DFT results

Q: What does DFT-r2SCAN give for tetragonal P42/nmc Hf0.5Zr0.5O2 with La and P substituting 9.38% and 9.38% of the cations, respectively (stress-free, one quasi-random Hf13Zr13La3P3O64 cell) (remark: not checked against measurements; the tetragonal cell is distorted, and is tetragonal only on average)?
A: The computed band gap (counting any defect levels) is 4.25 eV.

Task: estimate the r2SCAN+rVV10 result for rock-salt GaN co-doped with 4.17 at.% Be and 4.17 at.% Sn (cation basis) (stress-free, one quasi-random Ga44Be2Sn2N48 cell) (remark: the same calculation in HSE06 missed its lab check).
Answer: computed band gap (counting any defect levels) 1.19 eV

Q: What does HSE06 on r2SCAN+rVV10 geometries give for a bilayer of H-WSTe (S-W-Te from the bottom) in AbA BcB stacking (sites lettered from the bottom, anions in capitals) (remark: not checked against measurements)?
A: The computed band gap is 0.36 eV.

Q: What does HSE06 on r2SCAN+rVV10 geometries give for the polar Pca2₁ phase of HfO2 with 12.5 cat.% Al and compensating vacancies on 3.12% of O sites (clamped to the polar phase's (001) plane at 0% biaxial strain, in its own lowest orientation, one quasi-random Hf28Al4O62 cell) (remark: not checked against measurements)?
A: The computed band gap (counting any defect levels) is 5.50 eV.

Q: What does DFT-PBEsol give for layered hexagonal phase of GaN containing beryllium at 8.33% and germanium at 8.33% of the cation sites, constrained to stay flat (stress-free, one quasi-random Ga40Be4Ge4N48 cell) (remark: the same calculation in HSE06 missed its lab check)?
A: The computed band gap (counting any defect levels) is 1.29 eV.

Task: estimate the HSE06 on r2SCAN+rVV10 geometries result for wurtzite AlN alloyed with Ca and Si at 16.7% and 16.7% of the cation sites, respectively ((0001) film at 0% biaxial strain, one quasi-random Al32Ca8Si8N48 cell, uniform polarization reversal through the layered hexagonal structure).
Answer: computed band gap (at the transition state) 3.73 eV

Q: What does DFT-HSE06 give for polar orthorhombic Hf0.5Zr0.5O2 whose cation sites are 6.25% Gd and 3.12% Ge, with 1.56% of the O sites vacant to compensate (stress-free, one quasi-random Zr15Hf14Gd2GeO63 cell) (remark: not checked against measurements; 4f levels left out)?
A: The computed band gap (counting any defect levels) is 5.24 eV.

Task: estimate the DFT-r2SCAN result for Hf0.5Zr0.5O2:(Y,F) in the polar Pca2₁ phase, 12.5% cation-site Y and 6.25% anion-site F (stress-free, one quasi-random Hf14Zr14Y4O60F4 cell) (remark: not checked against measurements).
Answer: computed band gap (counting any defect levels) 4.59 eV

Task: estimate the HSE06 on r2SCAN+rVV10 geometries result for antipolar o-Hf0.5Zr0.5O2 (Pbca) with 6.25% of cation sites occupied by Sc and 6.25% by P (stress-free, one quasi-random Hf14Zr14Sc2P2O64 cell) (remark: not checked against measurements).
Answer: computed band gap (counting any defect levels) 5.10 eV

Task: estimate the HSE06 on r2SCAN+rVV10 geometries result for Pca2_1 HfO2:Ca with 3.12% Ca on the cation sublattice and 1.56% compensating plus 3.12% uncompensated V_O on the O sublattice (stress-free, one quasi-random Hf31CaO61 cell, uniform polarization reversal with the polar and spacer layers swapping roles).
Answer: computed band gap (at the transition state) 2.27 eV

Q: What does HSE06 on r2SCAN+rVV10 geometries give for Sc,W-codoped polar orthorhombic Hf0.5Zr0.5O2 (Pca2₁) with 12.5% Sc and 6.25% W on the cation sites (stress-free, one quasi-random Hf13Zr13Sc4W2O64 cell) (remark: not checked against measurements)?
A: The computed band gap (counting any defect levels) is 3.74 eV.

Q: What does r2SCAN+rVV10 give for a perovskite cell of 8 PbTiO3 units with 4 of its titanium atoms replaced by zirconium (one quasi-random cell, stress-free, space group Cc) (remark: not checked against measurements)?
A: The computed band gap is 2.87 eV.

Task: estimate the HSE06 on r2SCAN+rVV10 geometries result for wurtzite AlN alloyed with In and La at 8.33% and 8.33% of the cation sites, respectively (stress-free, one quasi-random Al40In4La4N48 cell, lowest unconstrained path found for polarization reversal in 48 formula units).
Answer: computed band gap (at the transition state) 3.50 eV

Q: What does r2SCAN+rVV10 give for ZrO2 in the tetragonal P42/nmc structure with Se substituted on 6.25% of the anion sites (stress-free, Zr32O60Se4 cell) (remark: not checked against measurements; the tetragonal cell is distorted, and is tetragonal only on average)?
A: The computed band gap (counting any defect levels) is 2.44 eV.

Q: What does HSE06 on r2SCAN+rVV10 geometries give for Sc-doped antipolar orthorhombic Pbca HfO2 with 12.5% Sc on the cation sites and 3.12% charge-compensating O vacancies on the O sites (clamped to the polar phase's (111) plane at -2% biaxial strain, in its own lowest orientation, one quasi-random Hf28Sc4O62 cell) (remark: not checked against measurements)?
A: The computed band gap (counting any defect levels) is 5.45 eV.

Q: What does HSE06 on r2SCAN+rVV10 geometries give for antipolar orthorhombic (Pbca) HfO2 with Er on 6.25% of the cation sites and compensating vacancies on 1.56% of the O sites (clamped to the polar phase's (001) plane at -2% biaxial strain, in its own lowest orientation, one quasi-random Hf30Er2O63 cell) (remark: not checked against measurements; 4f levels left out)?
A: The computed band gap (counting any defect levels) is 5.44 eV.

Task: estimate the HSE06 on r2SCAN+rVV10 geometries result for Pca2₁ ZrO2 (clamped to the polar phase's (011) plane at +2% biaxial strain, in its own lowest orientation) (remark: not checked against measurements).
Answer: computed band gap 5.47 eV

Q: What does HSE06 on r2SCAN+rVV10 geometries give for a (100)-oriented anatase TiO2/HfO2 superlattice (3 and 1 cation planes in turn, stress-free, space group P21/m) (remark: not checked against measurements)?
A: The computed band gap is 3.70 eV.

Q: What does HSE06 on r2SCAN+rVV10 geometries give for H-WTe2 (one layer) over a polar α-In2Se3-prototype Ga2S3 monolayer (1×1 on 1×1 cells, the polar layer strained to fit, the polar layer's dipole towards H-WTe2, which lies on its fourfold side) (remark: not checked against measurements)?
A: The computed band gap is 1.48 eV.

Q: What does HSE06 on r2SCAN+rVV10 geometries give for wurtzite AlN alloyed with Zn and Hf at 16.7% and 16.7% of the cation sites, respectively ((0001) film at -1% biaxial strain, one quasi-random Al32Zn8Hf8N48 cell, uniform polarization reversal through the layered hexagonal structure)?
A: The computed band gap (at the transition state) is 2.29 eV.

Q: What does HSE06 on r2SCAN+rVV10 geometries give for wurtzite ZnO containing 25 at.% calcium relative to total cations ((0001) film at -2% biaxial strain, one quasi-random Zn36Ca12O48 cell) (remark: this method missed its lab check)?
A: The computed band gap (counting any defect levels) is 3.18 eV.

Q: What does HSE06 on r2SCAN+rVV10 geometries give for a bilayer of BiTeBr (Te-Bi-Br from the bottom) on BiTeBr (Br-Bi-Te from the bottom) in AcB CbA stacking (sites lettered from the bottom, anions in capitals) (remark: not checked against measurements)?
A: The computed band gap is 1.83 eV.

Task: estimate the HSE06 on r2SCAN+rVV10 geometries result for layered hexagonal phase of GaN containing calcium at 8.33% and silicon at 8.33% of the cation sites, constrained to stay flat (clamped to the wurtzite phase's (0001) plane at 0% biaxial strain, one quasi-random Ga40Ca4Si4N48 cell) (remark: this method missed its lab check).
Answer: computed band gap (counting any defect levels) 2.87 eV

Task: estimate the HSE06 on r2SCAN+rVV10 geometries result for La,Ta-codoped polar orthorhombic ZrO2 (Pca2₁) with 6.25% La and 6.25% Ta on the cation sites (clamped to the polar phase's (001) plane at -2% biaxial strain, in its own lowest orientation, one quasi-random Zr28La2Ta2O64 cell) (remark: not checked against measurements).
Answer: computed band gap (counting any defect levels) 5.20 eV